Calculated properties

TiTa4Cr5 in P4/mmm | r2SCAN-L | DOS within ~0.2 eV of EF 1.331 states/eV per atom
WSi3C4 in #160 | vdW-DF3-opt2 | DOS within ~0.2 eV of EF 0.217 states/eV per atom